Calculated properties

HSE06+BSE gives Sr₂MgB₂O₆ (C2/m, no. 12) a binding energy of the lowest zero-momentum exciton of 0.885 eV and a BSE refractive index at 589 nm of 1.845. r2SCAN+SOC gives InSn (Pm-3m, no. 221) a mean density of states in a window of roughly ±0.2 eV centred on EF of 0.520 states/eV per atom and a mean Fermi speed of 13.04 10⁵ m/s. In the lab, unstrained Ag (Fm-3m) shows a density of 10.5 g/cm³ (pure). In the lab, unstrained Ag (fcc, Fm-3m) shows a = 4.09 Å (300 K, derived from recommended density). r²SCAN gives fcc silver (+1.6% [111] uniaxial strain) an a of 4.115 Å, a ρ of 10.29 g/cm³, an average nearest-neighbor distance of 2.890 Å, a shortest Ag–neighbor distance in the first coordination shell of 2.890 Å, a maximum first-shell bond length around silver of 2.929 Å and a mean lateral strain ε_lat of -0.437 %. PET-MAD-S 1.6 (machine-learned potential) predicts that SrMgAg₅ (I-4m2, no. 119) has an enthalpy of formation of -0.20 eV/atom. RPA@r2SCAN gives AlPSiSe (P3m1, no. 156) an enthalpy of formation of -0.53 eV/atom. PET-MAD-S 1.6 (machine-learned potential) predicts that CdInAlTe₄ (I-4, no. 82) has a V/N of 34.9 Å³/atom. PBEsol gives Si₃Ge₂Sn (I-4m2, no. 119) (-1.2% [001] uniaxial strain) a V/N of 22.8 Å³/atom. PBEsol predicts that Rh2Cu (I4/mmm) (on the lattice of Au2Cu) has an electron-phonon resistivity at 300 K of 27.2 μΩ-cm. PBEsol gives BaPb2F6 (Immm) a K0 of 71 GPa. r²SCAN gives ordered Sr₀.₅Ca₀.₅PdO₃ (Amm2, no. 38) a theoretical direct gap Eg,dir of 1.010 eV. vdW-DF-cx predicts that Rb₄HCl₂Br (P2/m, no. 10) has an enthalpy of formation of -1.84 eV/atom. r2SCAN+SOC gives Ag₇Sn (Fm-3m, no. 225) an enthalpy of formation of 0.01 eV/atom.